beta′-TiCu4 | GGA-PBEsol | mean density of states in a window of roughly ±0.2 eV centred on E_F: 0.514 states/eV per atom | polycrystalline shear modulus in the Voigt-Reuss-Hill approximation: 57.57 GPa | E_VRH: 154.6 GPa | elastic modulus C11: 215.7 GPa | elastic modulus C12: 121.1 GPa | elastic modulus C13: 151.1 GPa
tetragonal ordered AlAs0.25Sb0.75 (I-42m) | PET-OMAD-S (machine-learned potential) (remark: without LO-TO splitting) | highest-frequency Γ mode without LO–TO splitting: 343 1/cm
orthorhombic Ta2WCN2 (Amm2) | GGA-PBEsol | mean density of states in a window of roughly ±0.2 eV centred on E_F: 0.091 states/eV per atom | polycrystalline shear modulus in the Voigt-Reuss-Hill approximation: 265.9 GPa | E_VRH: 645.6 GPa | direction-averaged Drude plasma frequency: 1.792 eV | ρ_0λ averaged over transport directions: 73.14 10⁻¹⁶ Ω m² | Poisson's ratio from the Hill-averaged bulk and shear moduli: 0.214
γ-InSe (R3m), -1.2% biaxial strain in the (0001) plane | r²SCAN+D3(BJ) | ε_⊥ (normal to the (0001) plane): 0.893 %
SrMg5Pd2 (Immm) | r²SCAN+D3(BJ) | theoretical bandgap energy: 0.00 eV
cubic Sr2RuTlO6 (Fm-3m) | SCAN+rVV10 (remark: not the ground state) | mean atomic volume: 13.7 Å³/atom
rhombohedral B2NP (R3m), +0.75% biaxial strain in the (0001) plane | GGA-PBEsol | mean atomic volume: 8.8 Å³/atom
Pb2CdS3 (P-3m1) | GLLB-SC | harmonic mean of the directional hole effective masses: 0.503 m0